DFT results

Task: estimate the r²SCAN with HSE06 band edges result for antimony substituting for tellurium (Sb_Te) in MgO6Sr2Te [C2/m, No. 12] (remark: further charges may be stable).
Answer: transition level above valence band (0/-1) 1.15 eV and transition level below conduction band (0/-1) 3.44 eV